First-principles data

NH2O⁻-induced splitting of Si(OH)3-GeH3 (SiGe model cluster) at its Si–Ge bond under aqueous conditions, 3 extra explicit H2O, [etchant] = 1 M, associative pathway by ωB97M-V/C-PCM//B3LYP-D4 (remark: this method missed its lab check) => complexation free energy at 25 °C (reactant complex minus separated reactants) -42.4 kJ mol⁻¹, free energy of the Si–O bond-forming transition state TS1 relative to the isolated reactants at 25 °C 3.6 kJ mol⁻¹, G(first intermediate, adduct) − G(separated reactants) at 25 °C -14.2 kJ mol⁻¹, ΔG_TS2 relative to the free reactants (Si-Ge breaking, T = 25 °C) -16.4 kJ mol⁻¹, Gibbs free energy change at 25 °C from the separated reactants to the second intermediate, with the bond broken and a new group bonded to the central atom -58.5 kJ mol⁻¹, ΔG‡ for H transfer via TS3 measured from the separated reactants at 25 °C -43.3 kJ mol⁻¹
4H-carborundum (space group P63mc, No. 186), H_{i}-Va_{Si}, k configuration on the Si sublattice, M(q = -2) = 1 μ_B, M(q = -3) = 0 μ_B by HISS (remark: such values missed their lab check) => vertical PL energy, conduction band electron captured by the defect at q = -2 0.21 eV, Franck-Condon photoionization energy for electron release from charge -3 1.15 eV, vertical emission energy for radiative capture of a hole by the defect in charge state -3 2.53 eV, vertical valence-band-to-defect transition energy, initial charge -2 3.47 eV
hafnium zirconate (HfZrO4) (space group Pc, No. 7), Y_{Hf}-La_{Hf}, polar orthorhombic phase, Hf and Zr in alternate (001) planes, charge -1, spin 1/2, about C1 symmetry, nucleus: Hf with 7 O at 2.05 to 2.19 Å, 3.12 Å from the atom with the most spin by DD-PBE0 on HSE06 geometries (remark: this charge is never the stable one) => integrated spin magnetization in the atom's Voronoi volume -0.006 electrons
zirconium mononitride (ZrN) (space group Fm-3m, No. 225), Cr hopping between interstitial positions by r²SCAN => Bader charge of Cr in the lowest-energy configuration 0.56 e, Cr magnetic moment in the lowest-energy configuration 0 μB, ΔV_rel (ground state) 17.2 Å3, d_min(Cr-N) in the lowest-energy configuration 1.94 Å, d_min(Cr-Zr) in the lowest-energy configuration 2.05 Å